Computed values

compound & symmetry & system & theory & remark & result \\
\hline
wurtzite AlN & P6_3mc, hexagonal & Si dopant on a N site (SiN) & r2SCAN & - & nearest-neighbor Si-N distance (charge state +5) 1.79 Å; displacement of Si from the lattice site in charge state +5 1.53 Å; nearest-neighbor Si-N distance (charge state +3) 1.83 Å; displacement of Si from the lattice site in charge state +3 0.68 Å; nearest-neighbor Si-Al distance (charge state 0) 2.22 Å; displacement of Si from the lattice site in charge state 0 0.10 Å \\
the reaction CHCCCHC* → CHCC* + CHC* on Si-terminated C49-TiSi2(021) (axes a < c < b) & - & - & rev-vdW-DF2 & this method missed its lab check; the surface itself rearranges & activation energy from the adsorbed reactant 1.11 eV \\
clean Si(001)-(2×1) & - & reaction Ge2H6(g) → Ge2H5* + H* (dissociative adsorption) at neighbouring atoms of two dimers in one row (bare Ge and bare Ge), 2.36 nm² simulation cell & transition-state theory on r²SCAN+rVV10 & this method missed its lab check on barriers & log10 of the surface reaction rate constant in s⁻¹, starting from the adsorbed state, at 800 °C 10.5; log10 of the surface reaction rate constant in s⁻¹, starting from the adsorbed state, at 1000 °C 10.7 \\
OH/H-terminated Si(100)-(2×1) (one of each per dimer, all OH on the same side of the dimer row) & - & O atom (in Cl2MoO2; bonded to Mo, and to Si of the surface) of reacted MoO2Cl2 (inserted into a surface Si-Si bond), adsorption density 0.85 nm⁻² & HSE06 ΔSCF on r²SCAN+rVV10 geometries & its lab check passed, but had no case like this; other products may be lower; less sure, as electrons probably drifted into a level that the hole pulls down & O 1s core ionization energy (relative to the vacuum level of the surface with no adsorbate, calibrated using one experimental peak) 535.78 eV \\
an adatom of Bi on free-standing monolayer 1T-SnSe2 & - & - & HSE06 & such sites, shapes and spins missed their lab check & total spin magnetization for charge state +2 1 Bohr magnetons; Bi–Se bond length to the nearest neighbor (q = +2) 2.67 Å; Δz of Bi above the outermost atomic plane (q = +2) 1.68 Å; Bader charge of the Bi atom in charge state +2 1.08 e; total spin magnetization for charge state +1 0.0 Bohr magnetons; Bi–Se bond length to the nearest neighbor (q = +1) 2.81 Å \\
amorphous Ga-Zn-O with Ga:Zn = 2:1 & - & Ga atom (bonded to 4 O; 2.80 Å from the defect) at an O vacancy holding two H (charge +2; as one H on metal and a hydroxyl; the missing O was bonded to 3 Ga; nearest metals Ga at 1.6 Å, Ga at 2.0 Å, Ga at 2.3 Å, Zn at 3.1 Å and Ga at 3.2 Å) & HSE06 on r²SCAN geometries & such values missed their lab check; a learned potential made the glass & NQCC C_Q for Ga-71 -10.0 MHz \\
amorphous Ga-Zn-O with Ga:Zn = 1:1 & - & O atom (bonded to 1 Ga and 2 Zn; 2.44 Å from the defect) at interstitial H (charge +1; as a hydroxyl; nearest metals Zn at 2.4 Å, Zn at 2.4 Å, Zn at 2.5 Å, Ga at 2.6 Å and Ga at 2.7 Å) & r2SCAN & such values missed their lab check; a learned potential made the glass; includes a lasting rearrangement of the glass; the sign means little, as η is near 1 & oxygen-17 quadrupolar coupling C_Q 5.10 MHz; EFG asymmetry parameter η 0.95 \\
β-phase Ga2O3 (C2/m) at a doping level of 3.2×10²¹ cm⁻³ (Ce substituting for 8.33% of the Ga atoms) & - & charge-neutral periodic doping, site bonded to 6 oxygen atoms, cell fixed to the undoped r2SCAN lattice, no spin-orbit interaction & TASK on r²SCAN geometries & not checked against measurements; dopant states pin the Fermi level, so the carrier count is an estimate & εF − εc for rigid undoped-host bands at matched electron concentration 0.450 eV; density of states at EF with the host bands unperturbed and EF shifted to give the same electron concentration 9.3e+20 per eV per cm³ \\